compound	space group	case	method	remark	substitution energy E_sub [eV]
D022 niobium trialuminide	-	substitutional antimony impurity at the aluminum site (site 1 of 2), 1 in every 27 substituted	r2SCAN	-	2.27
Ir2Ga	P2/m	substitutional cobalt impurity at the iridium site (next to 6 Ga and 7 Ir), 1 in every 16 substituted	PBEsol	-	0.18
pentaniobium trisilicide (Nb5Si3)	Fmmm	substitutional vanadium impurity at the niobium site (4-fold site), 1 in every 20 substituted	HSE06	-	0.06
Rb2MnF5	P4/mmm	substitutional lead impurity at the manganese site, 1 in every 4 substituted	r2SCAN	-	3.59
LaCuZnGa2	I-4m2	substitutional nickel impurity at the copper site, 1 in every 5 substituted	PET-OMat-S (machine-learned potential)	-	-0.10
Zr6CuTe2	P31m	substitutional sulfur impurity at the tellurium site, 1 in every 12 substituted	PBEsol	-	-0.66
Hf3TiN4	C2/m	B substituting for N (site 1 of 5), 1 in 24	BEEF-vdW	doubtful: it includes the strain energy of another functional's geometry	1.90
Ag5In	R3m	Sn substituting for In, 1 in 4	r2SCAN	-	0.38
NbSnS3Se	P3m1	substitutional antimony impurity at the tin site (next to 6 S), 1 in every 6 substituted	optB88-vdW	doubtful: it includes the strain energy of another functional's geometry	1.02
B2 NiMn	Pm-3m	substitutional zinc impurity at the nickel site, 1 in every 16 substituted	r2SCAN	-	0.43
ZrIr2Ni	P4/mmm	substitutional silver impurity at the nickel site, 1 in every 8 substituted	MS-B86bl	doubtful: it includes the strain energy of another functional's geometry	1.10
rocksalt lead telluride	Fm-3m	substitutional magnesium impurity at the lead site, 1 in every 16 substituted	HSE06	-	-0.73
β-SeO2	Pmc21	Ti substituting for Se (site 2 of 2), 1 in 8	PBEsol	doubtful: it includes the strain energy of another functional's geometry	-6.39
Mo3VS3Te5	P1	substitutional bismuth impurity at the molybdenum site (site 1 of 3), 1 in every 6 substituted	LDA	doubtful: it includes the strain energy of another functional's geometry	3.97
TiZrTaSe6	-	substitutional tin impurity at the titanium site in a sheet, 1 in every 4 substituted	PBEsol	-	2.89
AgAlSSe	I2_12_12_1	substitutional magnesium impurity at the aluminum site, 1 in every 8 substituted	r²SCAN+D3(BJ)	-	0.71